Computed values

Cs2 F6 Rb1 Sc1 (space group I4/m) / r2SCAN shifted to the HSE06 gap / refractive index at long wavelengths: 1.49 / electronic permittivity: 2.22 / refractive index at 589 nm: 1.50 / birefringence at long wavelengths: 0.001 / birefringence at 589 nm: 0.001 / Abbe number: 83
C6H2PO2F5 (space group P2_1) / r2SCAN+rVV10 shifted to the HSE06 gap / refractive index at long wavelengths: 1.66 / electronic permittivity: 2.75 / refractive index at 589 nm: 1.69 / birefringence at long wavelengths: 0.235 / birefringence at 589 nm: 0.260 / Abbe number: 27